Relaxed structures from a DFT study of Nb on Si's site at the Si core of the 30° Shockley partial in SiC (F-43m)

They can include metastable forms and reference structures, such as a clean host or a free molecule. Learned potentials proposed many of the starting structures, and made any amorphous part.

The defect in the perfect supercell (C288NbSi287, charge -1), relaxed in r2SCAN:
576
Lattice="16.0065 -15.0911 0 16.0065 15.0911 0 0 0 12.3218" pbc="T T T"
C 16.007 -13.205 0
Si 17.785 -12.577 0
C 12.449 -10.688 0.001
C 17.783 -10.691 0
Si 14.228 -10.06 0
Si 19.56 -10.065 0
C 8.892 -8.174 0
C 14.226 -8.175 0
C 19.558 -8.177 -0.001
Si 21.333 -7.551 0.002
Si 10.67 -7.545 0
Si 16.004 -7.547 -0.001
C 10.671 -5.66 0
C 16.003 -5.661 -0.001
C 21.318 -5.66 0.008
Si 7.115 -5.031 0
Si 12.448 -5.032 -0.001
Si 17.779 -5.032 0
Si 23.083 -5.031 0.029
C 7.115 -3.145 0
C 12.449 -3.146 -0.001
C 17.783 -3.145 -0.001
C 23.116 -3.143 0.003
C 28.461 -3.143 0.002
Si 3.56 -2.516 0
Si 8.893 -2.517 0
Si 14.227 -2.518 -0.001
Si 19.559 -2.515 0
Si 24.879 -2.478 0.031
C 3.558 -0.63 0
C 8.893 -0.631 0
C 14.228 -0.632 -0.001
C 19.562 -0.629 0
C 24.892 -0.606 0.01
C 30.238 -0.627 0.002
Si 0.004 0.001 0.001
Si 5.337 -0.003 0
Si 10.672 -0.004 -0.001
Si 16.006 -0.002 -0.001
Si 21.338 0.003 0.001
Si 26.68 0.011 0.005
C 5.335 1.883 0
C 10.672 1.882 0
C 16.007 1.884 -0.001
C 21.341 1.887 0.001
C 26.677 1.892 0.002
Si 7.113 2.509 0
Si 12.451 2.508 0
Si 17.785 2.514 0
Si 23.118 2.52 0.001
Si 28.457 2.519 0.001
C 7.112 4.396 -0.001
C 12.452 4.395 0
C 17.786 4.4 0
C 23.119 4.404 0.001
Si 8.891 5.016 0.003
Si 14.231 5.025 0
Si 19.564 5.03 0
Si 24.898 5.032 0.001
C 8.89 6.907 0.004
C 14.231 6.914 0
C 19.565 6.916 0
Si 10.677 7.501 0.018
Si 16.011 7.543 0.001
Si 21.343 7.546 0.001
C 16.012 9.431 0.002
C 21.344 9.431 0
Si 12.492 10.063 0.017
Si 17.792 10.06 0.001
C 17.788 11.946 0.001
Si 14.24 12.58 0.003
C 10.725 9.381 0.108
Si 15.118 -12.576 1.541
C 15.116 -10.691 1.54
C 20.452 -10.691 1.54
Si 11.56 -10.059 1.541
Si 16.894 -10.062 1.54
C 11.559 -8.174 1.54
C 16.893 -8.176 1.54
C 22.229 -8.176 1.539
Si 8.003 -7.545 1.54
Si 13.337 -7.546 1.54
Si 18.669 -7.547 1.541
C 8.004 -5.66 1.54
C 13.337 -5.661 1.54
C 18.665 -5.661 1.542
C 24.004 -5.662 1.546
Si 9.782 -5.032 1.54
Si 15.114 -5.032 1.54
Si 20.435 -5.029 1.548
C 4.448 -3.145 1.541
C 9.782 -3.146 1.54
C 15.116 -3.146 1.539
C 20.447 -3.144 1.542
C 25.787 -3.143 1.543
Si 6.227 -2.517 1.541
Si 11.56 -2.518 1.54
Si 16.893 -2.516 1.54
Si 22.221 -2.51 1.547
Si 27.57 -2.512 1.546
C 0.891 -0.629 1.541
C 6.226 -0.631 1.54
C 11.561 -0.632 1.54
C 16.895 -0.63 1.54
C 22.228 -0.626 1.542
C 27.566 -0.628 1.541
Si 2.67 -0.001 1.541
Si 8.004 -0.004 1.54
Si 13.339 -0.004 1.54
Si 18.672 0 1.54
Si 24.002 0.014 1.549
Si 29.348 0.001 1.542
C 2.668 1.885 1.54
C 8.004 1.883 1.54
C 13.34 1.882 1.54
C 18.674 1.886 1.54
C 24.007 1.894 1.544
C 29.345 1.886 1.541
Si 4.446 2.513 1.54
Si 9.783 2.508 1.541
Si 15.118 2.512 1.54
Si 20.451 2.516 1.541
Si 25.787 2.52 1.543
C 9.784 4.395 1.541
C 15.119 4.399 1.54
C 20.453 4.402 1.54
C 25.787 4.404 1.541
Si 6.223 5.026 1.54
Si 11.567 5.012 1.545
Si 16.898 5.028 1.54
Si 22.23 5.032 1.541
C 16.898 6.915 1.541
C 22.232 6.917 1.541
Si 7.999 7.539 1.545
Si 13.348 7.537 1.544
Si 18.677 7.545 1.541
C 18.678 9.431 1.541
Si 15.134 10.06 1.546
Si 20.456 10.06 1.541
C 15.122 11.946 1.542
Si 16.902 12.576 1.542
Si 25.778 -5.031 1.581
C 11.572 6.896 1.551
C 13.358 9.428 1.552
C 16.006 -13.206 3.081
Si 17.785 -12.577 3.08
C 12.448 -10.69 3.081
C 17.784 -10.691 3.08
Si 14.227 -10.062 3.081
Si 19.562 -10.062 3.08
C 8.892 -8.174 3.081
C 14.226 -8.176 3.08
C 19.561 -8.176 3.08
Si 10.67 -7.546 3.081
Si 16.003 -7.547 3.08
Si 21.338 -7.547 3.08
C 10.67 -5.66 3.08
C 16.002 -5.661 3.08
C 21.336 -5.66 3.081
Si 7.116 -5.031 3.081
Si 12.448 -5.032 3.08
Si 17.777 -5.032 3.081
Si 23.111 -5.03 3.087
C 7.115 -3.145 3.08
C 12.449 -3.146 3.08
C 17.781 -3.145 3.08
C 23.117 -3.144 3.082
C 28.458 -3.145 3.081
Si 3.561 -2.515 3.081
Si 8.893 -2.517 3.08
Si 14.227 -2.518 3.079
Si 19.557 -2.514 3.082
Si 24.893 -2.509 3.087
C 3.559 -0.629 3.081
C 8.893 -0.631 3.08
C 14.228 -0.632 3.079
C 19.56 -0.628 3.081
C 24.896 -0.625 3.082
C 30.235 -0.63 3.081
Si 0.002 0 3.081
Si 5.337 -0.001 3.08
Si 10.672 -0.004 3.08
Si 16.005 -0.002 3.08
Si 21.337 0.003 3.082
Si 26.676 0.003 3.083
C 5.336 1.885 3.08
C 10.672 1.882 3.08
C 16.007 1.884 3.08
C 21.34 1.888 3.081
C 26.676 1.887 3.081
Si 7.115 2.512 3.08
Si 12.452 2.507 3.081
Si 17.785 2.514 3.08
Si 23.117 2.521 3.083
Si 28.456 2.516 3.081
C 7.115 4.4 3.079
C 12.454 4.392 3.083
C 17.786 4.4 3.08
C 23.119 4.405 3.082
Si 8.893 5.025 3.08
Si 14.232 5.025 3.081
Si 19.564 5.03 3.081
Si 24.898 5.032 3.081
C 8.894 6.915 3.081
C 14.234 6.912 3.082
C 19.565 6.916 3.081
Si 10.674 7.538 3.083
Si 16.013 7.543 3.082
Si 21.343 7.546 3.081
C 10.676 9.43 3.095
C 16.016 9.43 3.084
C 21.344 9.432 3.081
Si 12.456 10.061 3.086
Si 17.793 10.06 3.082
C 17.789 11.946 3.082
Si 14.232 12.576 3.082
Si 15.117 -12.577 4.621
C 15.116 -10.691 4.621
C 20.453 -10.691 4.62
Si 11.559 -10.061 4.621
Si 16.895 -10.062 4.62
C 11.559 -8.175 4.621
C 16.893 -8.176 4.62
C 22.231 -8.175 4.62
Si 8.003 -7.545 4.621
Si 13.337 -7.547 4.62
Si 18.671 -7.547 4.62
C 8.004 -5.66 4.621
C 13.336 -5.661 4.62
C 18.669 -5.66 4.62
C 24.008 -5.66 4.621
Si 9.782 -5.032 4.62
Si 15.113 -5.032 4.62
Si 20.445 -5.03 4.62
Si 25.785 -5.029 4.619
C 4.449 -3.145 4.621
C 9.782 -3.146 4.62
C 15.115 -3.146 4.62
C 20.449 -3.144 4.62
C 25.787 -3.143 4.621
Si 6.227 -2.516 4.621
Si 11.56 -2.518 4.62
Si 16.892 -2.516 4.62
Si 22.224 -2.512 4.621
Si 27.567 -2.514 4.621
C 0.89 -0.63 4.621
C 6.226 -0.63 4.62
C 11.561 -0.632 4.62
C 16.894 -0.63 4.62
C 22.228 -0.627 4.621
C 27.566 -0.629 4.622
Si 2.67 -0.001 4.621
Si 8.004 -0.002 4.62
Si 13.34 -0.006 4.62
Si 18.671 0.001 4.621
Si 24.005 0.005 4.621
Si 29.346 0 4.622
C 2.668 1.885 4.62
C 8.004 1.885 4.62
C 13.342 1.88 4.62
C 18.673 1.886 4.621
C 24.008 1.889 4.621
C 29.345 1.885 4.621
Si 4.447 2.514 4.62
Si 9.783 2.51 4.62
Si 15.119 2.511 4.62
Si 20.45 2.517 4.621
Si 25.787 2.517 4.621
C 9.784 4.399 4.62
C 15.121 4.398 4.62
C 20.452 4.402 4.621
C 25.787 4.402 4.621
Si 6.224 5.028 4.62
Si 11.563 5.022 4.62
Si 16.899 5.028 4.621
Si 22.23 5.033 4.621
C 11.565 6.911 4.62
C 16.9 6.914 4.621
C 22.231 6.918 4.621
Si 8.001 7.543 4.62
Si 13.345 7.541 4.62
Si 18.679 7.544 4.621
C 13.346 9.428 4.62
C 18.681 9.431 4.621
Si 15.126 10.059 4.621
Si 20.458 10.061 4.621
C 15.12 11.945 4.621
Si 16.9 12.576 4.621
C 10.675 9.427 6.143
C 16.006 -13.206 6.161
Si 17.785 -12.577 6.161
C 12.448 -10.69 6.161
C 17.784 -10.691 6.16
Si 14.227 -10.061 6.161
Si 19.562 -10.063 6.16
C 8.892 -8.174 6.161
C 14.226 -8.176 6.16
C 19.561 -8.175 6.16
Si 10.67 -7.546 6.161
Si 16.003 -7.547 6.16
Si 21.338 -7.547 6.159
C 10.67 -5.66 6.161
C 16.002 -5.661 6.159
C 21.337 -5.66 6.159
Si 7.116 -5.031 6.161
Si 12.448 -5.032 6.16
Si 17.778 -5.031 6.159
Si 23.111 -5.029 6.155
C 7.115 -3.145 6.161
C 12.449 -3.146 6.16
C 17.781 -3.145 6.16
C 23.117 -3.143 6.16
C 28.458 -3.146 6.161
Si 3.561 -2.516 6.161
Si 8.893 -2.517 6.161
Si 14.227 -2.518 6.16
Si 19.557 -2.514 6.159
Si 24.893 -2.508 6.154
C 3.559 -0.629 6.161
C 8.893 -0.631 6.16
C 14.228 -0.632 6.161
C 19.56 -0.629 6.16
C 24.896 -0.625 6.16
C 30.235 -0.63 6.162
Si 0.002 0 6.161
Si 5.337 -0.001 6.161
Si 10.672 -0.004 6.16
Si 16.005 -0.002 6.161
Si 21.337 0.003 6.16
Si 26.676 0.003 6.161
C 5.336 1.885 6.16
C 10.672 1.882 6.16
C 16.007 1.884 6.161
C 21.34 1.888 6.161
C 26.676 1.887 6.161
Si 7.114 2.512 6.16
Si 12.452 2.507 6.159
Si 17.785 2.514 6.161
Si 23.117 2.521 6.159
Si 28.455 2.516 6.161
C 7.114 4.4 6.16
C 12.454 4.392 6.157
C 17.786 4.4 6.161
C 23.119 4.405 6.161
Si 8.893 5.025 6.16
Si 14.232 5.024 6.16
Si 19.564 5.03 6.162
Si 24.898 5.032 6.161
C 8.894 6.915 6.16
C 14.234 6.912 6.159
C 19.565 6.916 6.162
Si 10.673 7.537 6.154
Si 16.013 7.543 6.16
Si 21.343 7.546 6.162
C 16.017 9.43 6.158
C 21.344 9.432 6.162
Si 12.457 10.059 6.155
Si 17.794 10.06 6.16
C 17.789 11.946 6.161
Si 14.232 12.576 6.161
Si 15.118 -12.576 7.701
C 15.116 -10.69 7.701
C 20.452 -10.691 7.7
Si 11.56 -10.059 7.701
Si 16.894 -10.062 7.7
C 11.559 -8.174 7.701
C 16.892 -8.176 7.7
C 22.23 -8.176 7.7
Si 8.003 -7.545 7.701
Si 13.337 -7.546 7.701
Si 18.669 -7.547 7.699
C 8.004 -5.66 7.701
C 13.337 -5.661 7.7
C 18.665 -5.661 7.698
C 24.006 -5.66 7.699
Si 9.782 -5.032 7.701
Si 15.114 -5.032 7.7
Si 20.437 -5.03 7.693
Si 25.78 -5.026 7.654
C 4.448 -3.145 7.701
C 9.782 -3.146 7.701
C 15.116 -3.146 7.7
C 20.447 -3.144 7.699
C 25.788 -3.141 7.697
Si 6.227 -2.517 7.701
Si 11.56 -2.518 7.701
Si 16.893 -2.517 7.7
Si 22.221 -2.51 7.695
Si 27.571 -2.51 7.697
C 0.891 -0.629 7.701
C 6.226 -0.631 7.701
C 11.561 -0.632 7.7
C 16.895 -0.63 7.701
C 22.227 -0.626 7.7
C 27.566 -0.628 7.702
Si 2.67 0 7.701
Si 8.004 -0.004 7.7
Si 13.339 -0.004 7.701
Si 18.672 0 7.701
Si 24.001 0.015 7.692
Si 29.348 0.002 7.701
C 2.668 1.885 7.701
C 8.004 1.883 7.7
C 13.34 1.882 7.7
C 18.674 1.886 7.702
C 24.007 1.895 7.698
C 29.345 1.886 7.702
Si 4.446 2.513 7.7
Si 9.783 2.508 7.7
Si 15.118 2.512 7.701
Si 20.451 2.516 7.701
Si 25.787 2.52 7.7
C 9.784 4.396 7.699
C 15.119 4.399 7.701
C 20.453 4.402 7.702
C 25.787 4.404 7.701
Si 6.223 5.026 7.7
Si 11.566 5.012 7.694
Si 16.898 5.028 7.701
Si 22.231 5.032 7.702
C 11.571 6.896 7.688
C 16.898 6.915 7.702
C 22.232 6.917 7.702
Si 7.999 7.539 7.697
Si 13.349 7.537 7.697
Si 18.677 7.545 7.702
C 13.362 9.427 7.688
C 18.678 9.431 7.702
Si 15.137 10.06 7.696
Si 20.456 10.06 7.702
C 15.123 11.946 7.7
Si 16.902 12.576 7.701
C 10.743 9.382 9.121
C 16.007 -13.205 9.241
Si 17.785 -12.577 9.241
C 12.449 -10.688 9.242
C 17.783 -10.691 9.241
Si 14.227 -10.06 9.241
Si 19.561 -10.064 9.241
C 8.892 -8.174 9.242
C 14.226 -8.175 9.241
C 19.558 -8.177 9.24
Si 21.332 -7.553 9.237
Si 10.67 -7.545 9.241
Si 16.004 -7.546 9.241
C 10.671 -5.66 9.241
C 16.003 -5.661 9.24
C 21.32 -5.662 9.233
Si 7.115 -5.031 9.242
Si 12.448 -5.032 9.241
Si 17.779 -5.032 9.239
Si 23.083 -5.028 9.216
C 7.115 -3.145 9.241
C 12.449 -3.146 9.241
C 17.783 -3.145 9.241
C 23.116 -3.142 9.239
C 28.462 -3.141 9.239
Si 3.56 -2.516 9.242
Si 8.893 -2.517 9.241
Si 14.227 -2.518 9.241
Si 19.559 -2.515 9.24
Si 24.878 -2.477 9.209
C 3.558 -0.63 9.241
C 8.893 -0.631 9.241
C 14.228 -0.632 9.241
C 19.562 -0.629 9.241
C 24.891 -0.605 9.232
C 30.238 -0.627 9.242
Si 0.005 0.002 9.242
Si 5.337 -0.003 9.241
Si 10.671 -0.004 9.241
Si 16.006 -0.002 9.241
Si 21.338 0.002 9.241
Si 26.679 0.011 9.239
C 5.335 1.884 9.241
C 10.672 1.882 9.241
C 16.007 1.884 9.241
C 21.341 1.887 9.242
C 26.677 1.892 9.241
Si 7.114 2.509 9.24
Si 12.451 2.508 9.241
Si 17.785 2.514 9.242
Si 23.118 2.52 9.241
Si 28.457 2.519 9.241
C 7.113 4.396 9.24
C 12.452 4.395 9.24
C 17.786 4.4 9.242
C 23.12 4.404 9.242
Si 8.891 5.016 9.239
Si 14.231 5.025 9.241
Si 19.564 5.03 9.242
Si 24.898 5.032 9.242
C 8.892 6.911 9.241
C 14.23 6.914 9.241
C 19.565 6.916 9.242
Si 10.682 7.497 9.223
Si 16.011 7.543 9.242
Si 21.343 7.546 9.242
C 16.012 9.43 9.241
C 21.344 9.431 9.242
Si 12.5 10.065 9.223
Si 17.792 10.06 9.242
C 17.788 11.946 9.242
Si 14.24 12.581 9.239
Si 15.121 -12.572 10.782
C 15.117 -10.688 10.782
C 20.447 -10.697 10.781
Si 11.56 -10.059 10.782
Si 16.895 -10.061 10.781
C 11.559 -8.174 10.782
C 16.893 -8.175 10.781
C 22.215 -8.193 10.779
Si 8.003 -7.545 10.782
Si 13.338 -7.546 10.781
Si 18.669 -7.548 10.78
C 8.004 -5.66 10.782
C 13.337 -5.66 10.781
C 18.668 -5.661 10.78
C 23.887 -5.71 10.791
Si 9.782 -5.032 10.781
Si 15.114 -5.032 10.781
Si 20.44 -5.03 10.782
Nb 25.799 -5.013 10.763
C 4.448 -3.145 10.782
C 9.782 -3.146 10.781
C 15.116 -3.146 10.781
C 20.45 -3.145 10.781
C 25.789 -2.993 10.78
Si 6.226 -2.517 10.781
Si 11.56 -2.518 10.781
Si 16.893 -2.516 10.781
Si 22.223 -2.511 10.782
Si 27.606 -2.478 10.782
C 0.891 -0.63 10.782
C 6.226 -0.631 10.781
C 11.561 -0.632 10.781
C 16.895 -0.63 10.781
C 22.23 -0.628 10.782
C 27.578 -0.606 10.783
Si 2.67 -0.002 10.782
Si 8.004 -0.004 10.781
Si 13.339 -0.004 10.781
Si 18.672 0 10.781
Si 24.003 0.012 10.782
Si 29.358 0.013 10.783
C 2.667 1.883 10.781
C 8.004 1.883 10.781
C 13.34 1.882 10.781
C 18.674 1.886 10.782
C 24.008 1.892 10.782
C 29.349 1.894 10.782
Si 4.444 2.51 10.782
Si 9.782 2.507 10.781
Si 15.118 2.511 10.781
Si 20.451 2.516 10.782
Si 25.788 2.52 10.782
C 9.782 4.396 10.781
C 15.118 4.399 10.781
C 20.453 4.402 10.782
C 25.788 4.404 10.782
Si 6.216 5.014 10.78
Si 11.564 5.016 10.781
Si 16.898 5.028 10.782
Si 22.231 5.032 10.782
C 11.562 6.91 10.782
C 16.898 6.915 10.782
C 22.231 6.917 10.782
Si 7.982 7.502 10.786
Si 13.346 7.538 10.782
Si 18.677 7.544 10.782
C 13.345 9.43 10.782
C 18.678 9.431 10.782
Si 15.131 10.06 10.783
Si 20.456 10.06 10.782
C 15.121 11.947 10.782
Si 16.902 12.576 10.783
